Computed values

- AgGaSe4Zn2 (I-42m, No. 121): r²SCAN enthalpy of formation -0.7 eV per atom